First-principles data

We ran DFT-PBEsol on rhombohedral ordered AlAs0.2Sb0.8 in R3m, no. 160 (ε_biax = -2% in the (0001) plane) and found that its volume is 27 Å³/atom.
Experimentally, SnO2 (P42/mnm) has a band gap of 3.6 eV (n-type). We ran GW (G₀W₀@PBE) on rutile SnO2 in P42/mnm (-1% biaxial strain in the (001) plane) and found that its calculated smallest direct gap is 1.925 eV.
When tetragonal niobium manganese boride (Nb2MnB2) in P4/mbm, no. 127 (AFM, alternating (100) planes) is calculated with DFT-PBE, the net moment is 0.0 μB/atom.
When trigonal barium calcium fluoride (BaCa2F6) in P-3m1, no. 164 (ε_biax = -1.6% in the (0001) plane) is calculated with DFT-PBEsol, the strain normal to the (0001) plane is 1.482 %.
We ran revPBE+D3(BJ) on Mg3ZnO4 in P4/mmm (-3% uniaxial strain along [001]) and found that its calculated smallest direct gap is 3.870 eV.
When hexagonal mercury sulfide (HgS) in P63mc, no. 186 ([11-20]–[1-100] shear strain: +2.25%) is calculated with DFT-PBEsol, the energy relative to the unstrained cell is 0.540 meV/atom and the shear stress is 0.312 GPa.
When Ba2AlTaO6 in P4/mmm is calculated with DFT-PBE, the volume is 13 Å³/atom.
When orthorhombic ordered Ta5Ge1.5Si1.5 in Fmm2, no. 42 is calculated with DFT-PBE, the density of states within about 0.4 eV of the Fermi level is 0.506 states/eV per atom.